Simulation summary

At the PBE0-D3(BJ) on r2SCAN+rVV10 geometries level, the reaction Si-H + HBr → Si-Br + H2 of one molecule with one Si-H bond in hydrogenated amorphous silicon (a-Si:H) containing 10% hydrogen (H12Si108 supercell) (one typical site, bond length 1.5 Å, first shell of attacked Si: H 1.50 Å, Si 2.33 Å, Si 2.35 Å, Si 2.48 Å, first shell of leaving H: 1 Si) (remark: barely checked against measurements; a learned potential made the glass; some cells of the glass have a lower form; probably about 0.2 eV too low, to judge by coupled cluster on molecules) shows an energy of the transition state with respect to the separated reactants (free molecule and glass) of 0.91 eV. At the optB88-vdW//rev-vdW-DF2 level, H abstraction from HCOOH* forming HCOO* and H* on Rh(111) functionalized with 1.3 acac per nm² (1.57 nm² cell, acac: acetylacetonate) (remark: not checked against measurements) shows an energy change of the surface reaction, each species adsorbed on its own of -0.64 eV. At the HSE06 level, O at an interstitial site complexed with F at an interstitial site in Si (N↑ − N↓ equivalent to 1 μB at q = 0 and 0 μB at q = -1, higher-lying local minimum at q = -1) (remark: one charge is never the lowest (negative U); one charge would lose its carrier to a band) shows an acceptor ionization energy (0/1-) of 1.19 eV and a (0/1-) CTL below the CBM of -0.05 eV. At the r2SCAN level, a vacancy of Hf next to a vacancy of O in monoclinic HfO2 (P21/c) (on the O site with 3 Hf neighbours at a mean 2.08 Å, net spin 1 μB at charge -1 and 0 μB at charge -2) (remark: one charge is never the lowest (negative U); such barriers missed their lab check, and real ones can be far lower) shows an electron capture barrier Eb (classical, CCD, initial charge state q = -1) of 1.02 eV. According to HSE06, Mg incorporated on the Al sublattice complexed with Ca incorporated on the Al sublattice in Al1 N1 (charge -1, spin 1/2, about Cs symmetry, nucleus: Al with 4 N at 1.86 to 1.89 Å, 1.86 Å from the atom with the most spin, mean of 2 alike) (remark: the isotropic part lacks core polarization) has a ²⁷Al isotropic hyperfine coupling constant of -29.2 MHz and a ²⁷Al dipolar hyperfine coupling b (A∥ = a_iso + 2b) of 0.99 MHz. At the rev-vdW-DF2 level, an ordered monolayer of the alcohol C4H10O (R-OH → RO* + H*, R = butyl, H* on a surface anion) on unpassivated (110) face of rutile-structured SnO2 (coverage 2.33 molecules nm⁻², 1 per surface cell) (remark: not checked against measurements; sensitive to the slab's thickness) shows an average reaction energy per adsorbate (uncoated surface and gas as reference, negative = favourable) of -2.10 eV and an area-normalized reaction energy with respect to the uncoated substrate and the vapor (negative values favorable) of -4.9 eV/nm². According to harmonic transition-state theory on rev-vdW-DF2, the reaction Rh(Cp)* → Rh(cyclo[CCHCHCHCH])* + H* on Al/Rh-terminated RhAl(110) precovered with 2.0 Al(CH3) per nm² (slab cell with a surface area of 1.01 nm²) (remark: this method missed its lab check on clean surfaces' barriers) has a log10 of the forward rate coefficient in s⁻¹ at 200 °C of 2.4, a log10 of the forward rate coefficient in s⁻¹ at 300 °C of 4.3 and a log10 of the forward rate coefficient in s⁻¹ at 400 °C of 5.5. According to PBEsol ΔSCF on HSE06 geometries, a Hf atom (bonded to 1 H at 1.80 Å and 5 O at 2.04 to 2.27 Å; bonded to the added H; 1.0 Å into the amorphous Hf0.5Zr0.5O2 from the interface) at interstitial H (charge -1; 0.5 Å into the amorphous SiO2 from the interface) in a stack of amorphous Hf0.5Zr0.5O2/amorphous SiO2 heterostructure (remark: atoms' shifts narrowly missed their lab check; one small model of the interface; includes a wider rearrangement of the stack; the frozen core made Hf's shifts 21% too large in test molecules) has a Hf 4f core-level shift with respect to the mean binding energy in the interior of a-Hf0.5Zr0.5O2 without the defect of -0.21 eV, an initial-state contribution to the Hf 4f core-level shift relative to the mean line position inside defect-free amorphous Hf0.5Zr0.5O2 of -0.34 eV and a Hf 4f binding energy shift arising from final-state effects, relative to the average line inside the amorphous Hf0.5Zr0.5O2 in the absence of the defect of 0.13 eV. According to HSE06 ΔSCF on r2SCAN+rVV10 geometries, a surface Zn atom (bonded to 2 F and O, and to O of the adsorbate; 0.2 Å below the adsorbate-free surface's top heavy atom) beside intact adsorbed iPrOH on wurtzite ZnO(10-10) fluorinated to 11.9 F/nm² (at a coverage of 0.75/nm²) (remark: its lab check passed, but had no case like this; the surface is metastable, as it has a lower form; its calibration, in a metal, may not carry over; a bond of the surface opens) has a binding energy Eb of the zinc 2p3/2 level with respect to the vacuum level of the surface without adsorbates (calibrated to one measured line) of 1029.00 eV. At the r2SCAN+rVV10 level, one He atom on free-standing monolayer 1H-MoS2 with a vacancy of one Mo and three of its S neighbours (cut from the upper face) (at the transition state for passing through) (remark: the defect has reconstructed, with an atom moved to another site) shows a harmonic wavenumber ν̃ of the highest-frequency guest mode (rigid membrane) of 756 1/cm, a 2nd highest harmonic vibrational frequency of the guest (sheet fixed) of 538 1/cm and an imaginary wavenumber of the unstable mode along the path with the membrane kept stationary of 322 1/cm. At the HSE06 on r2SCAN geometries level, a Zn atom (bonded to 5 O; to 4 O without the defect; 2.28 Å from the defect) at an O vacancy (charge +2; the missing O was bonded to 3 In and 1 Zn; nearest metals In at 2.0 Å, Zn at 2.3 Å, In at 2.4 Å, In at 2.7 Å and In at 3.5 Å) in amorphous In-Zn-O with In:Zn = 1:3 (remark: such values missed their lab check; a learned potential made the glass; includes a lasting rearrangement of the glass) shows a ⁶⁷Zn quadrupole coupling C_Q (eQV_zz/h) of 10.9 MHz. According to rev-vdW-DF2, acac/Ir(100) (1.86 nm² cell, acac: acetylacetonate) (remark: a forced packing, past saturation) has a work function at a coverage of 5.4 per nm² of 4.73 eV and a mean Bader charge per adsorbate at 5.4 per nm² of -0.62 e. At the transition-state theory on RPBE with PBEsol's prefactor level, a single Mo adatom at a triangular-microfacet step edge (B step) on the (111) face of Pd (remark: the same calculation in r2SCAN+rVV10 missed its lab check on barriers; the adatom is metastable, as it's lower once it enters or rearranges the surface; functionals disagree on its spin; the slab's magnetism may be an artefact; the prefactor is assumed, and may be tenfold off; only a scale, as the barrier is under 3 kT) shows a kex,down per path (T = 250 °C) of 4.5e+11 s⁻¹ and a kex,down per path (T = 400 °C) of 7.5e+11 s⁻¹. According to rev-vdW-DF2, the saddle-point configuration for an inward C hop at the Ru(10-11) surface (C areal density 1.5 nm⁻², path endpoints: lowest-energy subsurface sites ≤ 2.15 Å and 2.15–4.3 Å deep) has a wavenumber ν̃ of the lower of two localised C modes across the path in a static lattice of 672 1/cm and a higher frequency of the two C modes orthogonal to the reaction coordinate in a rigid host of 883 1/cm. At the HSE06 ΔSCF on r2SCAN+rVV10 geometries level, an N atom (in C6H16HfN2; bonded to 2 C and Hf; one of 2 alike) of the adsorbed product of the step O-H* + O-Hf(NEtMe)3* → (O)2Hf(NEtMe)2* + HNEtMe (earlier: Hf(NEtMe)4 binds at O-H and loses NEtMe as HNEtMe) on OH-terminated amorphous Ta2O5 (4.7 OH nm⁻²) (at a coverage of 0.79/nm²) (remark: its lab check passed, but had no case like this; one small patch, and a learned potential made the glass; the surface is metastable, as it has a lower form; the product may have lower forms) shows a binding energy Eb of the nitrogen 1s level with respect to the vacuum level of the surface without adsorbates (calibrated to one measured line) of 402.46 eV. According to r2SCAN, an O atom (bonded to 2 Ga and 1 Zn; 3.76 Å from the defect) at an O vacancy with one H 3.9 Å away (charge -1; as H on metal; the missing O was bonded to 2 Ga and 1 Zn; the metals nearest to the vacant site are Ga at 1.3 Å, Ga at 2.1 Å, In at 2.1 Å, Ga at 3.3 Å and Ga at 3.4 Å) in a-InGaZnO (In:Ga:Zn = 1:2:1) (remark: such values missed their lab check; a learned potential made the glass; metals trap two of the electrons, and in HSE06 such forms are almost never as stable as charge +1) has a ¹⁷O NMR quadrupolar coupling parameter C_Q of 4.93 MHz and an asymmetry parameter η of the electric field gradient tensor of 0.65.